* trigonal potassium aluminum molybdate(10-10) surface in No. 164, 9.7 Å thick layer: DFT (PBE) (remark: doubtful: the cell isn't fully relaxed) ionisation energy 6.33 eV
* rhombohedral gallium(II) sulfide in No. 166, nanosheet, 2-layer slab: DFT (LDA) ionisation energy 6.00 eV [lab value: GaS (P63/mmc): ionisation energy 6.5 eV]
* gallium nitride(10-10) surface, 11.0 Å thick layer: DFT (LDA) ionisation energy 6.06 eV [lab value: GaN (P63mc): ionisation energy 7.5 eV (p-type; sum of electron affinity and band gap)]
* Ga2TeSe, nanosheet: DFT (PBE) (remark: doubtful) ionisation energy 5.44 eV
* boron nitride, nanosheet: r2SCAN+rVV10 ionisation energy 6.01 eV
* trigonal WSSe in No. 164, nanosheet, 3-layer slab: PBE+D3(BJ) (remark: doubtful) ionisation energy 5.04 eV
* rhombohedral PTaC2(11-20) surface in No. 160, 6.1 Å thick layer: DFT (PBE) ionisation energy 3.91 eV
* rhombohedral Al5AsSb4(11-20) surface in No. 160, 8.6 Å thick layer: DFT (PBEsol) ionisation energy 4.97 eV
* Si2CGe in R3m, (11-20) surface, 3.6 Å film: PBE+D3 ionisation energy 5.01 eV
* KO3Cl phase II in R3m, (11-20) surface, 11.4 Å film: DFT (PBE) ionisation energy 6.49 eV
* rhombohedral lanthanum yttrium oxide(10-10) surface in No. 155, 5.2 Å thick layer: HSE06@PBE ionisation energy 5.21 eV
* orthorhombic MoWO6 in No. 38, nanosheet, number of layers: 1: DFT (r2SCAN) (remark: doubtful) ionisation energy 8.91 eV
* tetragonal AlGa2NAs2(100) surface in No. 119, 3.7 Å thick layer: MS2 ionisation energy 4.98 eV
* tetragonal BiSrS2F in No. 129, nanosheet, 2-layer slab: r2SCAN+rVV10 ionisation energy 5.31 eV
* orthorhombic TiGeO4(100) surface in No. 31, 4.4 Å thick layer: HSEsol ionisation energy 7.74 eV
* monoclinic ZnHg3Se2Te2(010) surface in No. 8, 8.7 Å thick layer: DFT (PBEsol) ionisation energy 5.14 eV
* InScYN3, slab cut parallel to the (010) plane, slab thickness of about 7 Å, indexed in the ordered cell, Y atoms nearest the surface replaced with Lu: rev-vdW-DF2 ionisation energy 4.23 eV
* sodium zinc antimonide, slab cut parallel to the (100) plane, ca. 9 Å thick, outermost zinc exchanged for magnesium: DFT (PBEsol) ionisation energy 3.51 eV
* orthorhombic AlIn2PAs2(010) surface in No. 44, 12.5 Å thick layer: DFT (r2SCAN) ionisation energy 5.20 eV
* trigonal Al2AsP(11-20) surface in No. 156, 9.8 Å thick layer: DFT (PBE) ionisation energy 5.68 eV
* H2MnO2, neutral Va_{O} center in a sheet, 35-atom supercell: DFT (PBEsol) (remark: not the ground state; doubtful) ionisation energy 2.03 eV
* BiSbTe3, nanosheet: HSE06@PBE ionisation energy 5.25 eV
* tetragonal cadmium indium selenide(101) surface in No. 121, 15.9 Å thick layer: DFT (PBEsol) ionisation energy 5.78 eV
* trigonal AlGaNAs(11-20) surface in No. 156, 7.2 Å thick layer: DFT (LDA) ionisation energy 5.24 eV
* rhombohedral SnPbSeTe(11-20) surface in No. 160, 8.9 Å thick layer: DFT (PBE) ionisation energy 4.62 eV
* trigonal Zn2SeTe(11-20) surface in No. 156, 8.3 Å thick layer: PW91 ionisation energy 5.53 eV
* 2H-aluminum phosphide(10-10) surface, 10.0 Å thick layer: revTPSS ionisation energy 5.71 eV
* GeSb2Se4, sheet: PBE0@PBE (remark: doubtful: the step to a band edge, which was taken from another method's bands, may not hold here) ionisation energy 5.34 eV
* hexagonal InGaO3 in P63/mmc, (10-10) surface, 11.4 Å film: DFT (PBEsol) ionisation energy 6.00 eV
* chalcopyrite beryllium silicon nitride(110) surface in No. 122, 8.6 Å thick layer: RPBE ionisation energy 6.05 eV
* delafossite CuLaO2(10-10) surface in No. 166, 6.7 Å thick layer: hybrid DFT (HSE06) ionisation energy 5.11 eV
* Al3P2As, slab cut parallel to the (100) plane, ≈8-Å-thick layer, film plane {110} in the underlying cubic frame: DFT (PBE) ionisation energy 5.54 eV